Computed values

The reaction Ru(EtCp)2 → Ru(EtCp)* + EtCp* (Ru(EtCp)2 = bis(ethylcyclopentadienyl)ruthenium) on aminated monoclinic HfO2(001) with 3.8 × 10¹⁴ cm⁻² bridging NH2 and 3.8 × 10¹⁴ cm⁻² bridging OH (1.06 nm² supercell, gas pressure 10 Pa) was studied in transition-state theory on optB88-vdW//r2SCAN+rVV10 (remark: r2SCAN+rVV10 missed its lab check on sticking probabilities; a lower path may exist; crowded by its periodic images; the slab has a lower form; with estimated vibrations), where its log10 of the rate constant of the reaction from the adsorbed state in s⁻¹ (250 °C) equals -16.8. Within transition-state theory on optB88-vdW//r2SCAN+rVV10, the reaction WF6 → WF5* + F* at a full inhibitor layer of aniline (bound by aniline → C6H6N* + ½ H2; 2.7 per nm²) on bare W(110) (1.48 nm² cell, gas at 10 Pa) (remark: not checked against measurements; from a constrained structure, not a true saddle; the adsorbed precursor is ionized, so this holds only at about one per cell; the inhibitors move aside, over an unknown barrier; the top may be a constrained point on the way into the layer; with estimated vibrations) is found to have a log10 of the rate constant of the reaction from the adsorbed state in s⁻¹ (400 °C) of 8.2. The reaction Hf(MeCp)2Me2 → C14H19Hf* + H* (by C-H scission; Hf(MeCp)2Me2 = dimethylbis(methylcyclopentadienyl)hafnium) at a full inhibitor layer of butanethiol (bound by BuSH → C4H9S* + ½ H2; 5.7 per nm²) on bare ruthenium(0001) (1.57 nm² supercell, gas pressure 10 Pa) was studied in transition-state theory on optB88-vdW//r2SCAN+rVV10 (remark: not checked against measurements; from a constrained structure, not a true saddle; with estimated vibrations), where its log10 of the rate constant of the reaction from the adsorbed state in s⁻¹ (250 °C) equals -43.6. The reaction MoO2Br* + H2 → MoHOBr(OH)* on non-crystalline Ta2O5 with 4.7 OH nm⁻², on which O-H* + MoO2Br2 → O-MoO2Br* + HBr has taken place (1.27 nm² supercell, gas pressure 10 Pa) was studied in transition-state theory on rev-vdW-DF2//r2SCAN+rVV10 (remark: not checked against measurements; one patch of a glass that a learned potential made; the precursor's own reaction is doubtful; the reference surface relaxed to a lower form; the slab has a lower form; with estimated vibrations), where its log10 of the rate constant of the reaction from the adsorbed state in s⁻¹ (250 °C) equals -5.1. Within transition-state theory on rev-vdW-DF2//r2SCAN+rVV10, the reaction Ru(tmm)(CO)3 → Ru(tmm)(CO)2* + CO (Ru(tmm)(CO)3 = tricarbonyl(trimethylenemethane)ruthenium) on H-capped germanium (100)-(2×1) surface, one H on each atom of the dimers (1.28 nm² supercell, gas pressure 10 Pa) (remark: this method missed its lab check on sticking probabilities; with estimated vibrations) is found to have a log10 of the rate constant of the reaction from the adsorbed state in s⁻¹ (250 °C) of -1.0. The reaction HfCp(OMe)3 → C8H13HfO3* + H* (by C-H scission; HfCp(OMe)3 = (cyclopentadienyl)trimethoxohafnium) on bare copper(111) (0.88 nm² supercell, gas pressure 10 Pa) was studied in transition-state theory on optB88-vdW//r2SCAN+rVV10 (remark: r2SCAN+rVV10 missed its lab check on sticking probabilities; crowded by its periodic images), where its log10 of the rate constant of the reaction from the adsorbed state in s⁻¹ (250 °C) equals 1.4, its log10 of the reverse rate constant in s⁻¹ (250 °C) equals 4.7 and its log10 of the reaction probability per collision (250 °C) equals -9.4. Within transition-state theory on optB88-vdW//r2SCAN+rVV10, the reaction MoO2Cl2 → MoO2Cl2* (between the inhibitors) at a full inhibitor layer of hexanethiol (bound by HexSH → C6H13S* + ½ H2; 5.9 per nm²), less one molecule per cell, on bare molybdenum(110) (1.54 nm² supercell, gas pressure 10 Pa) (remark: not checked against measurements; from a constrained structure, not a true saddle; the adsorbed precursor is ionized, so this holds only at about one per cell; the inhibitors move aside, over an unknown barrier; the reference layer relaxed to a lower form; the top may be a constrained point on the way into the layer; with estimated vibrations) is found to have a log10 of the rate constant of the reaction from the adsorbed state in s⁻¹ (400 °C) of 7.0. Within transition-state theory on optB88-vdW//r2SCAN+rVV10, the reaction Mo(cht)(CO)3 → Mo(cht)(CO)2* + CO (Mo(cht)(CO)3 = tricarbonyl(cycloheptatriene)molybdenum) on wz-CoO(0001) with 5.7 bridging OH nm⁻², as a model of the native oxide on cobalt (1.40 nm² supercell, gas pressure 10 Pa) (remark: r2SCAN+rVV10 missed its lab check on sticking probabilities; an approximate top, which may be no true saddle; includes a rearrangement of the surface; the adsorbed molecule has a nearly broken bond; the saddle may be that of another motion; this method nearly closes the oxide's gap) is found to have a log10 of the rate constant of the reaction from the adsorbed state in s⁻¹ (250 °C) of 4.8. The reaction Hf(NEtMe)4 → Hf(NEtMe)3* + NEtMe* (Hf(NEtMe)4 = tetrakis(ethylmethylamido)hafnium) on a-InGaZnO4 (6.9 OH/nm²) (2.33 nm² supercell, gas pressure 10 Pa) was studied in transition-state theory on optB88-vdW//r2SCAN+rVV10 (remark: r2SCAN+rVV10 missed its lab check on sticking probabilities; a higher saddle may lie on the way; a lower path may exist; includes a rearrangement of the surface; one patch of a glass that a learned potential made; the adsorbed molecule has a nearly broken bond; the slab has a lower form; with estimated vibrations), where its log10 of the rate constant of the reaction from the adsorbed state in s⁻¹ (250 °C) equals 1.2. Within transition-state theory on optB88-vdW//r2SCAN+rVV10, the reaction Ru(CO)3(chd·H)* + H2 → Ru(CO)2(chd·H)(H2)* + CO on amorphous TiO2 with 4.1 OH per nm², carrying the product of O-H* + Ru(chd)(CO)3 → O-Ru(CO)3(chd·H)* (1.46 nm² cell, gas at 10 Pa) (remark: not checked against measurements; a lower path may exist; one patch of a glass that a learned potential made; the ligand could probably leave far faster unaided; with estimated vibrations) is found to have a log10 of the rate constant of the reaction from the adsorbed state in s⁻¹ (250 °C) of -1.4. Within transition-state theory on rev-vdW-DF2//r2SCAN+rVV10, the reaction RuCpEt(CO)2 → Ru(C5H5)Et(CO)* + CO* (RuCpEt(CO)2 = dicarbonyl(cyclopentadienyl)(ethyl)ruthenium) at a full inhibitor layer of acetylacetone (enol) (bound by Hacac → C5H7O2* + ½ H2; 3.4 per nm²), less one molecule per cell, on clean TiN(100) surface (1.78 nm² supercell, gas pressure 10 Pa) (remark: not checked against measurements; an unconfirmed saddle; its electronic state is in doubt; with estimated vibrations) is found to have a log10 of the rate constant of the reaction from the adsorbed state in s⁻¹ (250 °C) of -7.7. Within transition-state theory on ωB97M-V//r2SCAN+rVV10, the reaction AlHMe2 → AlC2H6* + H* (AlHMe2 = hydridodimethylaluminium) on a-SiO2 (4.1 OH/nm²) (1.45 nm² supercell, gas pressure 10 Pa) (remark: r2SCAN+rVV10 missed its lab check on sticking probabilities; one patch of a glass that a learned potential made; the slab has a lower form; with estimated vibrations) is found to have a log10 of the rate constant of the reaction from the adsorbed state in s⁻¹ (250 °C) of 2.4. The reaction Ru(cymene)(chd) → Ru(cymene)* + chd (Ru(cymene)(chd) = (1,3-cyclohexadiene)(p-cymene)ruthenium) on a-Al2O3 (7.2 OH/nm²) (1.11 nm² supercell, gas pressure 10 Pa) was studied in transition-state theory on HSE06-D3(BJ)//r2SCAN+rVV10 (remark: r2SCAN+rVV10 missed its lab check on sticking probabilities; a lower path may exist; crowded by its periodic images; includes a surface proton's move; one patch of a glass that a learned potential made; the products lie above the transition state; the saddle may be that of another motion; the slab has a lower form), where its log10 of the rate constant of the reaction from the adsorbed state in s⁻¹ (250 °C) equals -2.2. Within transition-state theory on rev-vdW-DF2//r2SCAN+rVV10, the reaction N-[C6H12BO2]* + Ru(EtCp)2 → N-Ru(EtCp)* + [C6H12BO2]EtCp (Ru(EtCp)2 = bis(ethylcyclopentadienyl)ruthenium) at a full inhibitor layer of pinacolborane (bound by HBpin + H* → BC6H12O2* + H2; 1.7 per nm²), less one molecule per cell, on amorphous Si3N4 with 4.3 NH2 and 4.3 NH per nm² (1.16 nm² cell, gas at 10 Pa) (remark: not checked against measurements; from a constrained structure, not a true saddle; its edge-sharing tetrahedra may be unusually reactive; one patch of a glass that a learned potential made; the slab has a lower form; with estimated vibrations) is found to have a log10 of the rate constant of the reaction from the adsorbed state in s⁻¹ (250 °C) of -44.6. Within transition-state theory on rev-vdW-DF2//r2SCAN+rVV10, the reaction Ru(acac)3 → RuC15H21O6* (in which its C bonds to the surface's O; Ru(acac)3 = tris(acetylacetonato)ruthenium) on hydroxylated ZrO2(-111) in the monoclinic phase, with 4.5 bridging OH/nm² (1.33 nm² supercell, gas pressure 10 Pa) (remark: this method missed its lab check on sticking probabilities; a lower, reacted state exists; crowded by its periodic images) is found to have a log10 of the rate constant of the reaction from the adsorbed state in s⁻¹ (250 °C) of 5.4. Within transition-state theory on HSE06-D3(BJ)//r2SCAN+rVV10, the reaction MoCl5 → MoCl4* + Cl* at a full inhibitor layer of acetic acid (bound by AcOH + OH* → C2H3O2* + H2O; 4.1 per nm²) on amorphous MoO3 with 4.1 OH/nm² (model of the native oxide on Mo) (1.46 nm² supercell, gas pressure 10 Pa) (remark: not checked against measurements; a structure isn't fully relaxed; from a constrained structure, not a true saddle; its electronic state is in doubt; may be too low, as electrons probably enter the slab's coarsely sampled conduction band; one patch of a glass that a learned potential made; the reference layer relaxed to a lower form; the top may be a constrained point on the way into the layer; with estimated vibrations) is found to have a log10 of the rate constant of the reaction from the adsorbed state in s⁻¹ (400 °C) of 10.2 and a log10 of the forward rate per site in s⁻¹, ignoring the reverse reaction (400 °C) of 2.9.